DFT results

GaAlN2 (space group R3m), +6.75% shear strain between [11-20] and [1-100] | PBEsol | ΔE vs. the undeformed cell 20.43 meV/atom | σ$_{shear}$ 8.868 GPa
Sc$_{4}$CuAgAl$_{2}$ (space group P4/mmm, #123), under biaxial strain of +1% in the (001) plane | MACE-MPA-0 (machine-learned potential) | ΔE vs. the undeformed cell 1.160 meV/atom | mean in-plane stress (negative in compression) 0.973 GPa
ZnCdW$_{2}$O$_{8}$ (space group P2, #3), -1.6% uniaxial deformation along [100] | r2SCAN | ΔE vs. the undeformed cell 1.391 meV/atom | axial stress under uniaxial loading (tensile positive) -2.218 GPa
KFeSSe (space group Cc, #9), under biaxial strain of +3.6% in the (001) plane | MACE-MPA-0 (machine-learned potential) (remark: not the ground state) | ΔE vs. the undeformed cell 5.819 meV/atom | mean in-plane stress (negative in compression) 0.867 GPa
tetragonal YC2 (space group I4/mmm), +3% biaxial strain in the (100) plane | MACE-MPA-0 (machine-learned potential) | ΔE vs. the undeformed cell 22.37 meV/atom | mean in-plane stress (negative in compression) 7.981 GPa
SnPbGe$_{2}$ (space group Pmn2$_{1}$, #31), (001) in-plane biaxial strain of -3%, no out-of-plane cell relaxation | PET-OMat-S (machine-learned potential) | ΔE vs. the undeformed cell 17.21 meV/atom | mean in-plane stress (negative in compression) -3.127 GPa
ordered AlAs$_{0.5}$Sb$_{0.5}$ (space group P$\bar{4}$m2, #115), (001) in-plane biaxial strain of +2%, no out-of-plane cell relaxation | MACE-MPA-0 (machine-learned potential) | ΔE vs. the undeformed cell 8.085 meV/atom | mean in-plane stress (negative in compression) 2.343 GPa
NbMnN (space group I4$_{1}$md, #109), under biaxial strain of +2% in the (001) plane | PET-OMat-S (machine-learned potential) | ΔE vs. the undeformed cell 10.80 meV/atom | mean in-plane stress (negative in compression) 6.591 GPa